DFT results

We ran PET-MAD-S 1.6 (machine-learned potential) on Ti2ZnN in R-3m and found that its bulk modulus is 142 GPa.